Simulation summary

PdSiS3 (C2/m); HSE06; computed minimum direct energy gap: 2.60 eV
KNiO2 (I-42d); r2SCAN; E(lowest non-FM order) − E(FM): -187 meV per magnetic atom
ReFe3O8 (C2); HSE06; computed minimum direct energy gap: 2.27 eV
MnFeO3H (Pbcn); r²SCAN+U+rVV10; computed minimum direct energy gap: 0.94 eV
Be6SiC4 (P-4m2); AFQMC on cohesion (with the RPA's size correction); atomisation energy per atom calculated with AFQMC: 5.30 eV per atom; fraction of the cohesive energy due to electron correlation: 28 %
AlFeAc2O6 (R-3); r²SCAN+U; largest atom-resolved magnetic moment: 4.00 μ_B; magnetization: 0.00 T; E(lowest non-FM order) − E(FM): -15 meV per magnetic atom
trivanadium pentoxide (V3O5) (P-1); r²SCAN+U; calculated density: 4.69 g/cm^3; formation energy with respect to competing phases: -10 meV atom⁻¹; vs experiment: V3O5 (P2/c): density 4.73 g/cm³
AgFe(SeO3)2 (R-3); r²SCAN+U+rVV10; largest atom-resolved magnetic moment: 4.02 μ_B; magnetization: 0.00 T; E(lowest non-FM order) − E(FM): -17.3 meV per magnetic atom
TiMgB2O6 (C2/c); r²SCAN+U; calculated density: 3.54 g/cm^3
double perovskite IrFeLa2O6, start: r²SCAN; spin-polarised G0W0@r²SCAN (with r²SCAN+U's spin-orbit coupling added); Eg (r²SCAN+G₀W₀+SOC): 1.43 eV; CBM exchange splitting Δex (G₀W₀/r²SCAN + SOC): 0.00 eV; onset of unoccupied d states measured from the conduction band bottom (G0W0+SOC, r2SCAN starting point): 0.00 eV
CsK2As (Fm-3m); QSGW; smallest direct gap from quasiparticle self-consistent GW: 2.37 eV
Al2MgSe4 (Pm), (010) surface; r2SCAN; surface energy: 0.6 J/m2
vanadium pentoxide (V2O5) (Cc), (110) surface; r2SCAN; surface energy: 0.4 J/m2
MnZr3N5 (P1); r2SCAN; volume per atom: 13 Å^3/atom
Au4Mn (I4/m); r2SCAN; largest atom-resolved magnetic moment: 4.29 μ_B; magnetization: 0.60 T; magnitude of the spin polarization at the Fermi level: 5 %; E(lowest non-FM order) − E(FM): 21 meV per magnetic atom; vs experiment: ordered moment 4.15 μB (for Mn), saturation moment per atom 0.83 μB (Ni4Mo type, extrapolated to 0 K)
SrI2Br4 (I4_1/a); r²SCAN+rVV10; modulus of rigidity: 9 GPa; modulus of elasticity: 24 GPa